| compound | symmetry | case | functional | calculated bandgap energy [eV] | expt. |
|---|---|---|---|---|---|
| Ba2Ag2HfSe4S | Cm, #8 | - | hybrid DFT (HSE06) | 0.85 | - |
| Nb5VCoAu | Pmm2, #25 | - | DFT (r2SCAN) | 0.00 | - |
| PtO | F-43m | - | DFT (r2SCAN) | 0.00 | PtO (phase not stated): band gap = 1.3 eV (anodic passive film on the metal) |
| Cr2P2O7 | P21/c, #14 | at the lattice parameters of Co2P2O7 | hybrid DFT (HSE06) | 3.32 | - |
| K2PbCl4 | C2/m, #12 | - | PBE0 | 5.13 | - |
| TiVNb2S8 | P-3m1, #164 | - | HSE06+D3(BJ) | 0.00 | - |
| MgZnPbTiO6 | R3, #146 | - | B1WC | 3.13 | - |
| TaSi7C3Ge5 | R3m, #160 | - | r²SCAN+SOC | 0.00 | - |
| Sr2HfSnO6 | C2/m, #12 | P = 10 GPa | DD-RSH-CAM | 7.76 | - |
| Al6N5As | R3, #146 | -0.5% (0001) biaxial strain | optB88-vdW | 2.34 | - |
| C4H3BrN2 | P21/c, #14 | P = 6 GPa | DD-PBE0 | 4.93 | - |
| Ba2TlNbO6 | Fm-3m, #225 | - | r²SCANh | 3.62 | - |
| BaMgIn3 | I-4m2, #119 | uniaxial strain ε = -0.75% along [100] | BEEF-vdW | 0.00 | - |
| SrCa3O12 | C2 | - | hybrid DFT (HSE06) | 4.51 | - |
| CaMn2P2 | I4/mmm | +1% biaxial strain in the (001) plane | DFT-LDA | 0.00 | - |
| MnRhNi6 | Fmmm, #69 | - | GAM | 0.00 | - |